First-principles data

In the lab, bulk SiC (2H, P63mc) shows a band gap of 3.3 eV (indirect). When the (10-10) surface of 2H-SiC (space group P63mc) (10.7 Å film, hydrogen-capped) is calculated with HSE06@PBE, the theoretical bandgap is 3.73 eV. Experiment gives AgGaSe2 (I-42d) a formation enthalpy of -239.4 kJ/mol (298 K, EMF). We ran vdW-DF2 on chalcopyrite AgGaSe2 (space group I-42d) (remark: doubtful: it includes the strain energy of another functional's geometry) and found that its enthalpy of formation is -0.34 eV/atom. When a two-dimensional crystal of beta-GaSe (space group P63/mmc) (1-layer-thick film) is calculated with LDA, the energy of cleavage is 0.14 J m⁻². When a neutral vacant O site (Va(O)) in Bi2O2Se (space group I4/mmm) (25-atom cell, μi = μi(pure element)) is calculated with PBEsol (remark: doubtful: it includes the strain energy of another functional's geometry), the defect formation enthalpy ΔHf is 3.30 eV. We ran PBE on AuZr2 (space group I4/mmm) (remark: doubtful) and found that its N(E) within ~0.2 eV of EF is 0.533 states/eV per atom. As measured, Ge (Fd-3m) has a work function of 4.8 eV (single crystal, (111) face, p-type). We ran PBEsol on the (111) surface of simple cubic Ge (space group Pm-3m) (6.2 Å film) and found that its workfunction is 4.72 eV. When neutral Cu in an interstitial position (Cu(i)) in Al3BN4 (space group Cmc21) (calculated in a cell of 32 atoms) is calculated with LDA (remark: doubtful), the total spin moment per cell is 0.000 μ_B and the max. atomic spin moment ms is 0.000 μ_B. We ran PBE on the (10-10) face of Al2ScGa3N6 (space group P31m) (thickness t = 9.7 Å) and found that its electron affinity χ is 3.51 eV. We ran PBEsol on the (100) face of Al5V2 (space group P4/mbm) (thickness t = 4.5 Å) and found that its workfunction is 4.21 eV. We ran PBEsol on the (010) face of Al2B2N3P (space group Cm) (thickness t = 5.4 Å) and found that its mean nearest-neighbour (NN) spacing is 1.556 Å, its geometric slab thickness excluding atomic radii is 5.648 Å and its shortest nearest-neighbor distance is 1.337 Å. We ran PBEsol+D3(BJ) on Ga2AlIn3S2Se4 (space group Cm) (remark: doubtful: it includes the strain energy of another functional's geometry) and found that its enthalpy of formation is -0.53 eV/atom. We ran PBE+D3(BJ) on Cd incorporated on the Al sublattice (Cd(Al)) (site 2 of 3) in ordered Ga0.625Al0.375Se (space group P3m1) (1/12 substitution) (remark: doubtful: the moment doesn't fit the electron count, so bands are partly filled on this k-mesh) and found that its total spin moment per cell is 0.556 μ_B and its max. atomic spin moment ms is 0.030 μ_B.